Calculated properties

TiNbN₂ (P4/mmm); GGA-PBE; density: 6.834 g/cm³; mean distance to the nearest neighbour: 2.126 Å; lattice constant a: 3.080 Å; lattice constant c: 12.97 Å; mean distance from the Nb site to its 6 nearest neighbours: 2.189 Å
CdSiO₃ (cadmium metasilicate) (R32); GGA-PBEsol; density: 6.117 g/cm³; mean distance to the nearest neighbour: 1.895 Å; lattice constant a: 5.239 Å; lattice constant c: 12.91 Å; mean distance from the Cd site to its 3 nearest neighbours: 2.123 Å; vs experiment: CdSiO3 (P21/c): density 4.928 g/cm³